Computed values

Au2 Mg5 Rh1 (Pbam, orthorhombic) by r2SCAN meta-GGA → nearest neighbours (Mg–Rh) 2.66 Å, nearest neighbours (Mg–Au) 2.79 Å
Ac3 Cs3 Se8 Th1 (R-3m, rhombohedral) by r²SCAN+rVV10 → nearest neighbours (Th–Se) 2.94 Å, nearest neighbours (Ac–Se) 3.10 Å, nearest neighbours (Cs–Se) 3.65 Å
Co1 P1 Y2 (Amm2, orthorhombic) by r2SCAN meta-GGA → nearest neighbours (Co–P) 2.49 Å, nearest neighbours (Y–Co) 2.88 Å, nearest neighbours (Y–P) 2.88 Å
ordered PdGe0.5Si0.5 (Pmc2_1, orthorhombic) by r2SCAN meta-GGA → nearest neighbours (Pd–Si) 2.42 Å, nearest neighbours (Pd–Ge) 2.49 Å
Cs2CuAuF8 (Immm) by r2SCAN meta-GGA → nearest neighbours (Cu–F) 1.76 Å, nearest neighbours (Au–F) 1.93 Å, nearest neighbours (Cs–F) 3.00 Å
Ag1 F6 Na1 (R-3, rhombohedral) by r2SCAN meta-GGA → nearest neighbours (Ag–F) 1.89 Å, nearest neighbours (Na–F) 2.31 Å
Cr1 Mn3 Pt12 (P4/mmm, tetragonal) by r2SCAN meta-GGA → nearest neighbours (Cr–Pt) 2.74 Å, nearest neighbours (Pt–Pt) 2.74 Å, nearest neighbours (Mn–Pt) 2.76 Å
Ga4 Mg1 Y1 (P-6m2, hexagonal) by r2SCAN meta-GGA → nearest neighbours (Ga–Ga) 2.59 Å, nearest neighbours (Mg–Ga) 2.89 Å, nearest neighbours (Y–Ga) 3.04 Å
S4 Sr2 V1 (Pnn2, orthorhombic) by r²SCAN+rVV10 → nearest neighbours (V–S) 2.19 Å, nearest neighbours (Sr–S) 2.86 Å
Cs2 O12 Pu3 Tl1 (C2/m, monoclinic) by r²SCAN+U → nearest neighbours (Pu–O) 1.79 Å, nearest neighbours (Tl–O) 1.99 Å, nearest neighbours (Cs–O) 3.15 Å
Ag3 Mg3 Sc2 (R3m, rhombohedral) by r2SCAN meta-GGA → nearest neighbours (Mg–Ag) 2.80 Å, nearest neighbours (Sc–Ag) 2.85 Å, nearest neighbours (Mg–Mg) 2.96 Å
Rh7 Si6 Y4 (Im-3m, cubic) by r2SCAN meta-GGA → nearest neighbours (Rh–Si) 2.48 Å, nearest neighbours (Y–Rh) 2.92 Å
Am3 Fe1 O6 (Cmc2_1, orthorhombic) by r²SCAN+U → nearest neighbours (Fe–O) 1.89 Å, nearest neighbours (Am–O) 2.26 Å
Ge7 Ru2 Sr3 (Cmmm, orthorhombic) by r2SCAN meta-GGA → nearest neighbours (Ru–Ge) 2.42 Å, nearest neighbours (Sr–Ge) 3.13 Å
Al2 Au6 Cu1 (Fmmm, orthorhombic) by r2SCAN meta-GGA → nearest neighbours (Au–Al) 2.63 Å, nearest neighbours (Cu–Au) 2.70 Å
Li1 Pu1 Se4 Sn2 (P2/m, monoclinic) by r²SCAN+rVV10 → nearest neighbours (Li–Se) 2.86 Å, nearest neighbours (Pu–Se) 2.89 Å, nearest neighbours (Sn–Se) 2.99 Å
Cr3 Hf2 Mn1 (C2/m, monoclinic) by r2SCAN meta-GGA → nearest neighbours (Cr–Cr) 2.54 Å, nearest neighbours (Cr–Mn) 2.54 Å, nearest neighbours (Hf–Cr) 2.90 Å
LiClO4·H2O (C2/c, monoclinic) by r2SCAN meta-GGA → nearest neighbours (H–O) 0.97 Å, nearest neighbours (Cl–O) 1.44 Å, nearest neighbours (Li–O) 2.06 Å
Si1 V2 (Pnma, orthorhombic) by r2SCAN meta-GGA → nearest neighbours (V–Si) 2.50 Å, nearest neighbours (V–V) 2.55 Å
K4 Pu3 Te8 Ti1 (R-3m, rhombohedral) by r²SCAN+rVV10 → nearest neighbours (Ti–Te) 2.94 Å, nearest neighbours (Pu–Te) 3.13 Å, nearest neighbours (K–Te) 3.44 Å
PbGa2NpCl8 (P2/m) by r²SCAN+rVV10 → nearest neighbours (Np–Cl) 2.55 Å, nearest neighbours (Ga–Cl) 2.72 Å, nearest neighbours (Pb–Cl) 2.85 Å
Ga2 Se4 Sr1 (I422, tetragonal) by r²SCAN+rVV10 → nearest neighbours (Ga–Se) 2.42 Å, nearest neighbours (Sr–Se) 3.26 Å
Hf1 Mo2 Nb3 (P4/mmm, tetragonal) by r2SCAN meta-GGA → nearest neighbours (Nb–Mo) 2.74 Å, nearest neighbours (Hf–Nb) 2.99 Å
La3 N1 Se3 (Pnma, orthorhombic) by r²SCAN+rVV10 → nearest neighbours (La–N) 2.32 Å, nearest neighbours (La–Se) 2.99 Å